Calculated properties

According to ωB97M-V without VV10//ωB97X-D3(BJ), gaseous BCl3(SMe2) (name: trichloro(dimethyl sulfide)boron) has a dipole moment μ of 6.17 D.

At the PBE0-D3(BJ) level, gaseous TaEt5 shows a μ of 1.98 D, a HOMO level of -6.62 eV, a calculated HOMO-LUMO energy gap of 5.51 eV, an E_ZPVE of 844.9 kJ mol⁻¹, a S° at T = 298 K of 562 J/(mol K) and an ω of the strongest IR band (harmonic) of 3028 cm⁻¹.